DFT results

| compound | symmetry | system | method | result |
|---|---|---|---|---|
| TiWC | Cm, #8 | - | HSEsol | theoretical bandgap energy 0.00 eV |
| Ir6Zn3ZrAl2 | Immm | +0.75% biaxial strain in the (100) plane | GGA-PBEsol | density of states within about 0.4 eV of the Fermi energy 0.246 states/eV per atom; strain-induced change in total energy 2.044 meV/atom; average in-plane stress (tensile positive) 3.021 GPa |